Task: estimate the r2SCAN+rVV10 result for Si2O3Te (1 0 0) (No. 4).
Answer: ionization energy 5.79 eV

Task: estimate the HSE06 hybrid DFT result for GeAs4Se8 (No. 216).
Answer: calculated least direct gap 1.49 eV and calculated band gap with spin-orbit coupling 0.85 eV

Task: estimate the RPA, on RPBE's structures result for Al2NiLi (1 1 0) (No. 225) (sites: 2).
Answer: adsorption energy of CO in the RPA -1.02 eV

Q: What does r2SCAN meta-GGA give for IrHf3Si3 (No. 12)?
A: The density is 11.60 g/cm³, the energy above competing phases is 44 meV/atom, the cohesive energy is 6.69 eV/atom and the states at Fermi level is 0.42 per eV per atom.